## monoclinic HfO2, Ca-Nb pair (Ca_Hf–Nb_Hf), charge 0, spin 1/2, about C1 symmetry, nucleus: Hf with 7 O at 2.04 to 2.20 Å, 2.09 Å from the atom with the most spin
PBEsol on HSE06 geometries results
remark: this charge is never the stable one; the isotropic part lacks core polarization
isotropic component of the ¹⁷⁷Hf hyperfine tensor: -16.5 MHz
¹⁷⁷Hf anisotropic hyperfine parameter b (A∥ = a + 2b): -0.44 MHz